DFT results

crystal; functional; remark; Ea relative to separately adsorbed reactants [eV]
surface reaction Rh(C₂H₅)Cl₂(ads) + H(ads) → RhCl₂(ads) + C₂H₆(ads) on Rh(111); RPBE//rev-vdW-DF2; -; 0.63
the reaction MoCp(CO)2(NO)* + O* → Mo(cyclo[CCHCHCHCH])(CO)2(NO)* + OH* on Mo(111); r2SCAN+rVV10//rev-vdW-DF2; "the same calculation in rev-vdW-DF2 missed its lab check; further bonds break past the saddle"; 1.25
the reaction CHCHCCHO* + O* → CHCHCCO* + OH* on Ru(10-15); rev-vdW-DF2; this method missed its lab check; 1.85
surface reaction CH₃CH₂C(O)CHCCHCH(ads) + O(ads) → CH₃CH₂C(O)CHCCHC(ads) + OH(ads) on Ir(211); RPBE//rev-vdW-DF2; -; 1.75
reaction NH* + O* → OH* + N* on Sc/Si-terminated ScSi(010) (axes c < a < b); r2SCAN+rVV10//rev-vdW-DF2; "the same calculation in rev-vdW-DF2 missed its lab check; the program warned about an electronic state; a lower minimum lies just before the saddle; the top lies below the separated reactants or products"; 0.11